| compound | symmetry | case | theory | result | measured |
|---|---|---|---|---|---|
| GeSb2Te4 (GST-124) | - | freestanding sheet | DFT (PBE) | average distance from each atom to its closest neighbor 3.007 angstrom; height difference Δz between the highest and lowest atoms 10.88 angstrom; cell length a 4.292 angstrom; Ge-site bond length averaged over the 6 nearest neighbours 3.008 angstrom | - |
| In2S3 (diindium trisulfide) | R-3m | (0001) plane strained biaxially by +1.5% | HSE06@PBE | theoretical minimum direct energy gap 1.762 eV | unstrained In2S3 (β, I41/amd): smallest direct gap = 2.03 eV (300 K, optical) |
| simple cubic elemental bismuth | - | - | PET-OMat-S (machine-learned potential) | longitudinal sound velocity v_l (polycrystalline) 2.639 km/s; aggregate shear-wave velocity V_S 1.355 km/s; θ_D from the mean sound velocity 137.7 K | Bi (R-3m): longitudinal speed of sound = 2.18 km/s (polycrystal, 293 K), transverse speed of sound = 1.1 km/s (293 K, isotropic solid), Debye temperature = 115 K (from elastic constants) |
| Mo3RuNi2Si3 | P3m1 | (0001) plane strained biaxially by -0.5% | DFT (PBE) | average volume per atom 15 A^3/atom | - |
| MnNF | Pmn2_1 | -1% uniaxial strain parallel to [001] | DFT (PBEsol) | cell length a 2.857 angstrom; cell parameter along the b axis 9.649 angstrom; length of lattice vector c 4.550 angstrom; calculated density 4.657 g/cm³; average distance from each atom to its closest neighbor 1.844 angstrom; min. F–1NN distance 1.946 angstrom | - |
| Au3AsSe3 | R3c | - | r2SCAN meta-GGA | calculated density 8.819 g/cm³; average distance from each atom to its closest neighbor 2.440 angstrom; cell length a 11.30 angstrom; length of lattice vector c 9.217 angstrom; Au-site bond length averaged over the 3 nearest neighbours 2.757 angstrom | - |
| AlVN2H | P-6m2 | (0001) plane strained biaxially by -1% | DFT (PBEsol) | magnetic moment per atom 0.1 Bohr magnetons per atom | - |
| TiCl2 | Fm-3m | - | DFT (PBEsol) | magnetic moment per atom 0.7 Bohr magnetons per atom | - |